Simulation summary

r2SCAN run on tetragonal Zr3Te [I-4, No. 82], Sn as a dilute alloying solute (remark: it replaces Te; with a chemical potential of -2.31 eV for the replaced atom) finished: heat of solution from its element = -1.71 eV
r2SCAN run on trigonal V6C5, Rh as a dilute alloying solute (remark: it replaces V; with a chemical potential of -1.21 eV for the replaced atom) finished: heat of solution from its element = 1.67 eV